First-principles data

crystal; symmetry; case; functional; result
TiPd2SiGe; I4mm; -; PET-OMat-S (machine-learned potential); volume 16.1 Å^3/atom
ZrPt2Se4Te2; P3m1; neutral antisite zirconium on the platinum sublattice (ZrPt) (next to 3 Se and 3 Te), 36-atom cell, from the pure elements; r2SCAN+D3(BJ); formation energy -1.63 eV
WCoPt; Imm2; -; DFT (r2SCAN); "lattice parameter a 2.702 Å; unit-cell edge length b 3.702 Å; length of lattice vector c 8.181 Å; mass density 17.77 g/cm^3; average distance from each atom to its closest neighbor 2.610 Å; smallest interatomic separation 2.598 Å"
ordered ZnSi0.75Ge0.25As2; C2; -; DFT (PBEsol); "near-Fermi-level density of states (DOS, window half-width ≈ 0.4 eV) 0.118 states/eV per atom; ΔE_mix vs. Ama2 ZnGeAs2 and Ama2 ZnSiAs2 -4.190 meV per atom"